Calculated properties

Calculations on a Zn atom (bonded to 4 O; 2.85 Å from the defect) at interstitial H (charge +1; as a hydroxyl; nearest metals Ga at 2.4 Å, Ga at 2.5 Å, Zn at 2.9 Å, Zn at 3.1 Å and Ga at 3.2 Å) in low-density non-crystalline InGaZnO4 (mass density 5.24 g/cm³) with HSE06 on r2SCAN geometries (remark: such values missed their lab check; a learned potential made the glass) yield a quadrupole coupling C_Q of ⁶⁷Zn of 21.5 MHz.